LAK on r2SCAN geometries run on amorphous indium gallium zinc oxide with an atomic ratio of In:Ga:Zn = 1:4:1, O atom (neighbours Ga at 1.84 Å (which has 4 O), Ga at 1.92 Å (5 O), In at 2.15 Å (4 O); 5.39 Å from the defect) at an O vacancy holding one H (charge 0; as H on metal; the missing O was bonded to 3 Ga and 1 Zn; nearest metals Ga at 1.7 Å, Ga at 1.9 Å, Ga at 2.5 Å, Zn at 2.7 Å and Ga at 3.6 Å) (remark: a learned potential made the glass; it may ionize in a larger cell; this form is never the stable one in HSE06) finished: l = 0 component of the spin population in the atom's PAW augmentation sphere = 0.009 electrons, p contribution to the atom's net spin in its projector augmented-wave (PAW) sphere = 0.082 electrons
HSE06 on r2SCAN geometries run on amorphous indium gallium zinc oxide with an atomic ratio of In:Ga:Zn = 1:3:6, O atom (neighbours Ga at 1.84 Å (which has 3 O), Zn at 1.94 Å (4 O), In at 2.08 Å (5 O); 2.92 Å from the defect) at an O vacancy holding one H (charge 0; as H on metal; the missing O was bonded to 2 Ga and 1 Zn; nearest metals Ga at 1.7 Å, Zn at 2.0 Å, Ga at 2.3 Å, Zn at 3.2 Å and Ga at 3.3 Å) (remark: a learned potential made the glass; this form is never the stable one in HSE06) finished: l = 0 component of the spin population in the atom's PAW augmentation sphere = 0.004 electrons, p contribution to the atom's net spin in its projector augmented-wave (PAW) sphere = 0.083 electrons
r²SCAN run on amorphous In-Ga-Zn oxide (In:Ga:Zn = 2:3:1), O atom (neighbours Ga at 1.89 Å (which has 5 O), Zn at 2.11 Å (4 O), In at 2.11 Å (4 O), Zn at 2.13 Å (4 O); 3.5 Å from the defect) at an O vacancy holding one H (charge 0; as H on metal; the missing O was bonded to 1 In, 1 Ga and 1 Zn; nearest metals Ga at 1.9 Å, Zn at 2.0 Å, In at 2.1 Å, In at 3.2 Å and In at 3.2 Å) (remark: a learned potential made the glass; it may ionize in a larger cell; this form is never the stable one in HSE06) finished: l = 0 component of the spin population in the atom's PAW augmentation sphere = 0.004 electrons, p contribution to the atom's net spin in its projector augmented-wave (PAW) sphere = 0.046 electrons
LAK on r2SCAN geometries run on am-InGaZnO4, O atom (neighbours Zn at 1.96 Å (which has 5 O), In at 2.12 Å (4 O), In at 2.16 Å (5 O), In at 2.36 Å (7 O); 3.14 Å from the defect) at an O vacancy holding one H (charge 0; as H on metal; the missing O was bonded to 2 In and 1 Zn; nearest metals In at 2.0 Å, In at 2.0 Å, Zn at 2.2 Å, Ga at 2.9 Å and Ga at 3.0 Å) (remark: a learned potential made the glass; it may ionize in a larger cell; this form is never the stable one in HSE06) finished: l = 0 component of the spin population in the atom's PAW augmentation sphere = 0.009 electrons, p contribution to the atom's net spin in its projector augmented-wave (PAW) sphere = 0.066 electrons
r²SCAN run on a-In-Zn-O (cation ratio In:Zn = 1:5), Zn atom (neighbours O at 1.95, 1.96 and 1.99 Å; nearest metal Zn at 2.86 Å; 1.96 Å from the defect) at an O vacancy with one H 2.1 Å away (charge 0; as H on metal; the missing O was bonded to 4 Zn; the metals nearest to the vacant site are Zn at 1.9 Å, Zn at 2.0 Å, Zn at 2.1 Å, Zn at 2.4 Å and Zn at 2.7 Å) (remark: a learned potential made the glass; it may ionize in a larger cell; this form is never the stable one in HSE06) finished: l = 0 component of the spin population in the atom's PAW augmentation sphere = 0.035 electrons, p contribution to the atom's net spin in its projector augmented-wave (PAW) sphere = 0.032 electrons, d-orbital spin population in the atom's PAW sphere = 0.006 electrons
HSE06 on r2SCAN geometries run on amorphous Ga-Zn oxide (Ga:Zn = 2:1), H atom (neighbours Ga at 1.67 Å (which has 4 O), Zn at 1.86 Å (4 O); nearest O at 2.43 and 2.50 Å) at an O vacancy holding one H (charge 0; as H on metal; the missing O was bonded to 2 Ga and 2 Zn; nearest metals Ga at 1.8 Å, Ga at 2.0 Å, Zn at 2.1 Å, Zn at 2.7 Å and Zn at 2.8 Å) (remark: a learned potential made the glass; this form is never the stable one in HSE06) finished: l = 0 component of the spin population in the atom's PAW augmentation sphere = 0.037 electrons
r²SCAN run on am-Ga2O3, Ga atom (neighbours O at 1.81, 1.87, 1.88 and 1.93 Å; nearest metal Ga at 2.99 Å; 4.33 Å from the defect) at an O vacancy holding one H (charge 0; as H on metal; the missing O was bonded to 3 Ga; nearest metals Ga at 1.5 Å, Ga at 1.7 Å, Ga at 2.7 Å, Ga at 2.8 Å and Ga at 3.4 Å) (remark: a learned potential made the glass; this form is never the stable one in HSE06) finished: l = 0 component of the spin population in the atom's PAW augmentation sphere = 0.005 electrons, p contribution to the atom's net spin in its projector augmented-wave (PAW) sphere = 0.004 electrons, d-orbital spin population in the atom's PAW sphere = 0.001 electrons
r²SCAN run on amorphous Ga-Zn oxide (Ga:Zn = 5:1), H atom (neighbours Ga at 1.59 Å (which has 4 O); nearest O at 2.53 and 2.57 Å) at an O vacancy with one H 2.3 Å away (charge 0; as H on metal; the missing O was bonded to 3 Ga; the metals nearest to the vacant site are Ga at 1.6 Å, Ga at 1.7 Å, Ga at 1.9 Å, Zn at 3.2 Å and Ga at 3.3 Å) (remark: a learned potential made the glass; this form is never the stable one in HSE06) finished: l = 0 component of the spin population in the atom's PAW augmentation sphere = 0.004 electrons
r²SCAN run on amorphous indium gallium zinc oxide with an atomic ratio of In:Ga:Zn = 4:2:3, O atom (neighbours Ga at 1.97 Å (which has 6 O), In at 2.10 Å (5 O), In at 2.11 Å (4 O); 3.18 Å from the defect) at an O vacancy with one H 3.1 Å away (charge 0; as H on metal; the missing O was bonded to 1 In, 1 Ga and 2 Zn; the metals nearest to the vacant site are Zn at 1.9 Å, In at 2.2 Å, In at 2.4 Å, Ga at 2.7 Å and Ga at 3.4 Å) (remark: a learned potential made the glass; it may ionize in a larger cell; this form is never the stable one in HSE06) finished: l = 0 component of the spin population in the atom's PAW augmentation sphere = 0.007 electrons, p contribution to the atom's net spin in its projector augmented-wave (PAW) sphere = 0.048 electrons